crystal  symmetry  system  functional  remark  result
PtZn7  Fm-3m, #225  +1.5% biaxial strain in (110), no Poisson relaxation  WC  doubtful  strain energy per atom 4.489 meV atom⁻¹
CsMg4PAs2  P4/mmm, #123  -  r2SCAN  -  E_form -0.83 eV/atom
ZrPdAuIn  F-43m  -  PBEsol  -  wavenumber of the lowest-lying optical phonon at the Brillouin zone centre (negative if imaginary) 84.59 cm⁻¹
Ca2CoRh3  R-3m, #166  -  PET-OMat-S (machine-learned potential)  -  volume 17.4 Å³/atom